Q: What does r2SCAN+rVV10 give for CdC2H3PO3·H2O [Pmn2_1, #31]?
A: The avg. Bader charge (Cd) is 1.42 e, the avg. Bader charge (H) is 0.30 e, the avg. Bader charge (C) is -0.41 e, the avg. Bader charge (P) is 3.67 e and the avg. Bader charge (O) is -1.44 e.

Task: estimate the r2SCAN+U result for V2O3F3 [P1].
Answer: avg. Bader charge (V) 2.36 e, avg. Bader charge (O) -0.87 e and avg. Bader charge (F) -0.70 e

Task: estimate the r2SCAN+rVV10 result for CsLaIn2Br6 (cesium lanthanum indium bromide) [R3, #146].
Answer: avg. Bader charge (Cs) 0.85 e, avg. Bader charge (La) 2.01 e, avg. Bader charge (In) 0.73 e and avg. Bader charge (Br) -0.72 e

Task: estimate the r²SCAN result for Li(O2)4 [R-3m].
Answer: avg. Bader charge (Li) 0.91 e and avg. Bader charge (O) -0.11 e